DFT results

Ba3Ta2VO9 (P-3m1)
functional: r2SCAN meta-GGA
G: 99 GPa
modulus of elasticity in tension: 244 GPa

AuAs2 (Pbcn)
functional: r2SCAN meta-GGA
bulk modulus: 50 GPa